Crystal & Space group & Theory & Electron effective mass m* [m0] \\
\hline
Cd2ZnS2Te & I-4m2, No. 119 & DFT-r2SCAN & 0.13 \\